First-principles data

Calculations on the reaction [C8H17O3P]H* + HfCl4 → [C8H17O3P]HfCl3* + HCl at a full inhibitor layer of octylphosphonic acid (bound by OctPO3H2 → PC8H18O3* + ½ H2; 5.4 per nm²), less one molecule per cell, on bare W(110) (1.48 nm² cell, gas at 10 Pa) with transition-state theory on r2SCAN+rVV10 (remark: not checked against measurements; from a constrained structure, not a true saddle; the reference layer relaxed to a lower form; the top may be a constrained point on the way into the layer; with estimated vibrations) yield a log10 of the prefactor of the reaction from the adsorbed state in s⁻¹ at 250 °C of 11.6 and a log10 k_fwd (k_fwd in s⁻¹, adsorbed reactant) at 250 °C of -16.8.

Calculations on the reaction [C6H6N]* + WCl5 → Cl* + [C6H6N]WCl4 at a full inhibitor layer of aniline (bound by aniline → C6H6N* + ½ H2; 4.5 per nm²) on pristine (100) surface of TiN (at a gas pressure of 10 Pa, in a 1.78 nm² simulation cell) with transition-state theory on rev-vdW-DF2//r2SCAN+rVV10 (remark: not checked against measurements; from a constrained structure, not a true saddle; in the adsorbed product the ligand only bridges to the surface; the top may be a constrained point on the way into the layer; with estimated vibrations) yield a log10 of the back-reaction rate constant in s⁻¹ at 400 °C of -7.3.

With transition-state theory on rev-vdW-DF2//r2SCAN+rVV10, we obtain for MoCl5 adsorbed on a full inhibitor layer of pyridine (bound by pyridine → C5H4N* + ½ H2; 5.2 per nm²) on bare TaN(100), cubic phase, distorted (at a gas pressure of 10 Pa, in a 1.54 nm² simulation cell) (remark: not checked against measurements; each molecule is taken to wait as the bound ion; the adsorbed precursor is ionized, so this holds only at about one per cell; the ideal slab's distortion is peculiar to this cell; the reference layer relaxed to a lower form; with estimated vibrations) a base-10 logarithm of the equilibrium fractional coverage of the intact adsorbate at 400 °C, without reactions of 0.0.

With optB88-vdW//r2SCAN+rVV10, we obtain for the reaction MoCl5 → MoCl4* + Cl* at a full inhibitor layer of (dimethylamino)trimethylsilane (bound by SiMe3(NMe2) → SiC5H14N* + ½ H2; 2.0 per nm²) on bare Cu(100) (1.01 nm² cell) (remark: not checked against measurements; an unconfirmed saddle) an ETS − E(separated reactants) of -1.69 eV and a transition-state energy difference between the inhibited and uninhibited surfaces (inhibited − uninhibited, each at its best site) of 1.32 eV.